crystal & system & method & remark & result \\
\hline
amorphous hydrogenated silicon carbonitride (a-SiCN:H) containing 39 at.% hydrogen (Si$_{36}$N$_{22}$C$_{28}$H$_{54}$ model) & one Kr atom, at one cell's bottleneck, in a ring of 13 Si, 10 C and 3 N atoms, centred 1.66 Å from the nearest atom of the undisturbed glass, closest contact Kr to H 2.51 Å & transition-state theory on r2SCAN+rVV10 & not checked against measurements; the glass is a bond-switching model; uncertain by an order of magnitude or more; a real film may be far more permeable & log10 of that cell's dilute-gas permeability in mol/(m s Pa) at 25 °C -30.1; log10 of that cell's dilute-gas permeability in mol/(m s Pa) at 200 °C -24.3; log10 of that cell's dilute-gas permeability in mol/(m s Pa) at 400 °C -21.3 \\
amorphous In-Ga-Zn oxide (In:Ga:Zn = 4:1:1) & Zn atom (neighbours O at 1.88, 1.90 and 2.05 Å; nearest metal In at 2.90 Å; 1.92 Å from the defect) at an O vacancy holding one H (charge 0; as H on metal; the missing O was bonded to 2 In, 1 Ga and 1 Zn; nearest metals Zn at 1.9 Å, In at 1.9 Å, Zn at 2.7 Å, In at 2.7 Å and In at 3.5 Å) & r2SCAN & not checked against measurements; a learned potential made the glass; it may ionize in a larger cell; the isotropic part lacks core polarization; this form is never the stable one in HSE06 & isotropic ⁶⁷Zn hyperfine coupling constant 209 MHz; ⁶⁷Zn hyperfine coupling A$_{xx}$ (smallest-magnitude principal value) 198 MHz; intermediate-magnitude ⁶⁷Zn A-tensor principal component 202 MHz; zinc-67 principal hyperfine parameter A of largest magnitude 227 MHz \\
O (interstitial) at a grain boundary in RuAl (CsCl prototype, symmetric tilt, Σ5 (210)[001]) & 2.51 solute atoms per nm² & r2SCAN & - & nearest-neighbor O-Al distance (shortest) 1.80 angstrom; nearest-neighbor O-Ru distance (shortest) 2.12 angstrom; QTAIM (Bader) atomic charge of the O solute -1.58 e; GB expansion along the plane normal, referenced to the clean GB 0.18 angstrom \\
Si(100)-(2×1):Br with one Br on each dimer atom & etch step (*Si)SiBr3 → *SiBr + SiBr2(g) (SiBr2 leaving; once the site has reacted with 2 HBr), 1.18 nm² cell & HSE06-D3(BJ)//r2SCAN+rVV10 & r2SCAN+rVV10 missed its lab check on barriers; includes the strain of a crowded layer & activation energy barrier 1.34 eV; activation energy of the reverse reaction, measured from the adsorbed products 1.09 eV \\